| crystal | space group | method | remark | energy of mixing ΔE_mix (reference states: BaSrIrGa and BaSrIrAl, both in space group R3m) [meV/atom] |
|---|---|---|---|---|
| Ga2AlIr3Sr3Ba3 | #8 | LDA | doubtful: it includes the strain energy of another functional's geometry | -2.334 |